1. hexagonal TiAs (titanium monoarsenide) (space group P6₃/mmc), (11-20) slab, thickness t = 7.2 Å: DFT-PBEsol avg. NN distance rNN 2.469 angstrom, height difference between the highest and lowest nuclei in the film 5.977 angstrom, minimum atomic pair distance r_min 2.422 angstrom
2. 2H-carborundum (space group P6₃mc), (10-10) slab, H-passivated thin film, t = 8.0 Å: RPBE ionization potential 4.9 eV
3. monoclinic As₂Se₃ (arsenic(III) selenide) (space group C2/m), two-dimensional crystal, 1L: DFT (LDA) ionization potential 5.1 eV
4. orthorhombic InGaAs₂ (space group Pmn2₁), (100) slab, thickness t = 4.2 Å: DFT-PBEsol ionization potential 5.2 eV
5. monoclinic AgCrSeTe (space group Cm): DFT-PBEsol net magnetic moment μ 0.8 Bohr magnetons per atom
6. wurtzite indium(III) phosphide (space group P6₃mc), (10-10) slab, thickness t = 14.4 Å: DFT-PBE electron affinity χ 4.5 eV; vs lab value: InP (F-43m): electron affinity 4.37 eV (approximate value)
7. tetragonal Pb₄SnSe₅ (space group I4/mmm), (100) slab, thickness t = 4.3 Å: vdW-DF-cx (remark: doubtful: it includes the strain energy of another functional's geometry) surface energy σ 0.4 J/m²
8. monoclinic AlInPAs (space group Pm): DFT-HSE06 calculated bandgap 1.7 eV
9. Hg2SSe (space group P3m1), (11-20) surface, 4.3 Å film: DFT (LDA) electron affinity χ 4.4 eV
10. orthorhombic LaYO₂I₂ (space group Imma): r²SCAN+rVV10 formation energy -3.2 eV per atom
11. orthorhombic GaAl₂Sb₃ (space group Imm2), selenium substituting for antimony (next to 2 Al and 2 Ga), 1/15 substitution: PBE+D3(BJ) (remark: doubtful: it includes the strain energy of another functional's geometry) substitution energy E_sub 0.0 eV
12. cubic NiSi₂ (nickel disilicide) (space group Fm-3m): RPBE N(E) within ~0.4 eV of EF 0.272 states/eV per atom